crystal, case, functional, remark, result
Al_Ti defect 0.8 Å beneath the Si/Ti-terminated (210) surface of TiSi, axes b < c < a, RPBE on rescaled rev-vdW-DF2 geometries, the same calculation in rev-vdW-DF2 missed its lab check on pure metals, substitution energy of Al for Ti relative to bulk Al and bulk Ti 1.75 eV; segregation energy E_seg with respect to the same type of site at a depth of 5.1 Å (negative if this site is favoured) -0.90 eV
amorphous HfO₂ with 6.7 F/nm², "reaction Hf* + 4 F* + 4 H2(g) → Hf vacancy + HfH4(g) + 4 HF(g) at a top Hf atom (originally bonded to 5 F and 1 O), 1.19 nm² cell", HSE06-D3(BJ)//r2SCAN+rVV10, "r2SCAN+rVV10 missed its lab check on which materials etch; one patch of a glass that a learned potential made; the surface is metastable, as it has a lower form", net reaction energy per atom removed 12.79 eV
a-SiO₂ (4.1 OH/nm²), "C atom (in C2H8N, which has no bond to the surface; bonded to 3 H and N; one of 2 alike) of reacted HNMe2 (turned into C2H8N (with H from the slab, with no bond to the surface)), coverage 0.69 per nm²", r2SCAN ΔSCF on r2SCAN+rVV10 geometries, "its lab check passed, but had no case like this; one small patch, and a learned potential made the glass; the surface is metastable, as it has a lower form; other products may be lower", carbon 1s ionisation energy referred to the adsorbate-free surface's vacuum level after calibration against a single measured line 292.20 eV
"4H-polytype SiC, (0001̄) surface with bilayer steps, remaining dangling bonds terminated by H", "reaction Cl* + H* → HCl(g) (recombinative desorption) at an atom of a step's edge and the lower terrace's nearest (Si-Cl and C-H), 2.62 nm² cell", transition-state theory on rev-vdW-DF2//r2SCAN+rVV10, r2SCAN+rVV10 missed its lab check on barriers; the products lie above the transition state; the saddle may be that of another motion, log10[k(1100 °C)/s⁻¹] 1.0; log10[k(1350 °C)/s⁻¹] 3.2; log10[k(1600 °C)/s⁻¹] 4.9